When V(NO$_3$)(H$_2$O)$_5$²⁺ (aq) (capped trigonal prismatic, triplet, ligand bound by 2 O; ligand, in any protonation state: nitrate) is calculated with ωB97M-V/SMD//B3LYP-D4 with no outer waters, the highest occupied molecular orbital (HOMO) energy is -10.959 eV, the E$_{LUMO}$ (possibly a diffuse state) is -0.616 eV, the implicit solvation energy is -992.4 kJ mol⁻¹ and the μ about the COM is 19.82 D.
We ran ωB97M-V/SMD//B3LYP-D4 with no outer waters on the [Mg(C$_2$HO$_4$)(H$_2$O)$_4$]⁺ cation in water (octahedral, singlet, ligand bound by 2 carboxyl O, protonated at carboxyl O; ligand, in any protonation state: oxalate) and found that its highest occupied molecular orbital (HOMO) energy is -10.524 eV, its E$_{LUMO}$ (possibly a diffuse state) is 0.450 eV, its implicit solvation energy is -385.6 kJ mol⁻¹ and its μ about the COM is 18.36 D.